Simulation summary

1. amorphous GaZnO_x (Ga/Zn = 5/1), O atom (bonded to 3 Ga; 3.12 Å from the defect) at interstitial H (charge +1; as a hydroxyl; nearest metals Ga at 2.3 Å, Ga at 2.4 Å, Ga at 2.5 Å, Ga at 2.6 Å and Ga at 3.4 Å): LAK on r2SCAN geometries (remark: such values missed their lab check; a learned potential made the glass; includes a lasting rearrangement of the glass) quadrupole coupling C_Q of ¹⁷O 4.84 MHz
2. a-InGaZnO (In:Ga:Zn = 2:1:3), O atom (bonded to 1 In, 1 Ga and 2 Zn; 2.84 Å from the defect) at an O vacancy holding one H (charge +1; as H on metal; the missing O was bonded to 2 In, 1 Ga and 1 Zn; nearest metals Ga at 1.7 Å, In at 2.2 Å, In at 2.5 Å, Zn at 2.5 Å and Ga at 3.2 Å): DFT (r2SCAN) (remark: such values missed their lab check; a learned potential made the glass; the sign means little, as η is near 1) quadrupole coupling C_Q of ¹⁷O 2.05 MHz, field-gradient asymmetry η 0.97
3. amorphous InZnO_x (In/Zn = 1/2), O atom (bonded to 1 In and 3 Zn at 1.94 to 2.12 Å), sample 3, generated by quenching, no defect introduced: DFT (r2SCAN) (remark: such values missed their lab check; a learned potential made the glass) quadrupole coupling C_Q of ¹⁷O -1.58 MHz, field-gradient asymmetry η 0.30
4. amorphous InGaO_x (In/Ga = 2/1), O atom (bonded to 2 In and 2 Ga; 2.91 Å from the defect) at an O vacancy holding two H (charge +2; as one H on metal and a hydroxyl; the missing O was bonded to 4 In; nearest metals In at 2.1 Å, In at 2.2 Å, In at 2.5 Å, In at 2.6 Å and Ga at 3.6 Å): HSE06 on r2SCAN geometries (remark: such values missed their lab check; a learned potential made the glass) quadrupole coupling C_Q of ¹⁷O 3.33 MHz